Calculated properties

Formula & Case & Theory & Remark & Desorption energy E_des of the volatile product [eV] \\
\hline
hydroxylated α-cristobalite SiO2(101) (4.9 OH/nm², single silanols) & etch step (*O)2SiF2 + HCl(g) + NH3(g) → (*O)SiClF2 + *OH + NH3(g) (HCl breaking the Si-O back bond, with NH3 as the proton's relay; once the site has reacted with 1 HF), 1.63 nm² surface cell & RPBE//r2SCAN+rVV10 & not checked against measurements; a better way to the gas may need less & 0.34 \\